First-principles data

| Formula | Symmetry | Functional | Elastic stiffness C11 [GPa] | Elastic stiffness C12 [GPa] | Elastic stiffness C44 [GPa] |
|---|---|---|---|---|---|
| Co3AuN | Pm-3m | DFT (r2SCAN) | 356 | 140 | 84.5 |